Task: estimate the r²SCAN+rVV10 with HSE06 band edges result for the PdHg(101) (P4/mmm)/RuSb₂(110) (Pnnm) interface, coincidence cell 2 (remark: this method failed a lab check: a barrier's change between two metals on one substrate).
Answer: electron barrier -0.0449 eV and hole barrier 0.566 eV

Task: estimate the r²SCAN+rVV10 result for a film of Ti₂AlC(0001) (P6₃/mmc) on Ag₂BaSnSe₄(010) (I222) (remark: this method failed a lab check: work of separation).
Answer: work of separation 2.84 J/m²

Q: What does r²SCAN+rVV10 with HSE06 band edges give for a film of K₂Te(111) (Fm-3m) on WSe₂(0001) (P6₃/mmc)?
A: The valence offset (film less substrate) is 0.520 eV and the conduction offset (film less substrate) is 1.89 eV.

Q: What does r²SCAN+rVV10 give for a film of Pt₃Ge(112) (I4/mcm) on AlAs(110) (F-43m) (remark: this method failed a lab check: work of separation)?
A: The work of separation is 1.97 J/m².

Task: estimate the r²SCAN+rVV10 result for P21/m ZrSe3(001) on P21/c La2Si2O7(011).
Answer: work of separation 0.327 J/m², shortest distance across 3.26 Å and interface dipole 0.789 eV

Q: What does r²SCAN+rVV10 with HSE06 band edges give for the ZrIr₃(111) (Pm-3m)/MoS₂(0001) (P6₃/mmc) interface (remark: this method failed a lab check: a barrier's change between two metals on one substrate)?
A: The electron barrier is 0.474 eV and the hole barrier is 0.973 eV.

Q: What does r²SCAN+rVV10 give for a film of Nb₃B₄(001) (Immm) on Y₅Ge₃(10-10) (P6₃/mcm)?
A: The work of separation is 3.21 J/m², the shortest distance across is 2.36 Å and the contact potential is 0.864 eV.

Task: estimate the r²SCAN+rVV10 result for a film of KCl(100) (Fm-3m) on PbTiO₃(100) (P4mm).
Answer: work of separation 0.411 J/m², shortest distance across 2.59 Å and interface dipole -0.498 eV

Q: What does r²SCAN+rVV10 give for W(110) on Y2SiO5(001) (X2 oxyorthosilicate structure)?
A: The spacing is 2.31 Å.

Q: What does r²SCAN+rVV10 give for a film of MgAl₂O₄(110) (Fd-3m) on InGaP₂(100) (P-4m2) [zincblende (110)], coincidence cell 2?
A: The work of separation is 1.17 J/m², the shortest distance across is 1.94 Å and the interface dipole is -1.25 eV.

Q: What does r²SCAN+rVV10 give for a film of Y₂BiO₂(001) (I4/mmm) on Pd(100) (Fm-3m)?
A: The work of separation is 3.65 J/m², the shortest distance across is 3.04 Å and the contact potential is -1.22 eV.

Task: estimate the r2SCAN result for Ti₃C₂ (#164) (no spin).
Answer: bulk modulus 166 GPa

Q: What does r²SCAN+rVV10 with HSE06 band edges give for a film of Li₂AgSb(110) (F-43m) on Ge(110) (Fd-3m)?
A: The valence offset (film less substrate) is 0.263 eV and the conduction offset (film less substrate) is 0.257 eV.

Q: What does r²SCAN+rVV10 give for a film of Nb₅Te₄(110) (I4/m) on GdGaO₃(001) (Pnma) (remark: this method failed a lab check: work of separation)?
A: The work of separation is 0.859 J/m².

Task: estimate the r²SCAN+rVV10 result for a film of NaBiO₃(0001) (R-3) on MgO₂H₂(0001) (P-3m1).
Answer: work of separation 0.823 J/m², shortest distance across 2.08 Å and interface dipole 0.514 eV

Task: estimate the r²SCAN+rVV10 with HSE06 band edges result for a film of InSe(0001) (R3m) on MoS₂(0001) (R3m).
Answer: valence offset (film less substrate) 0.0202 eV and conduction offset (film less substrate) -0.267 eV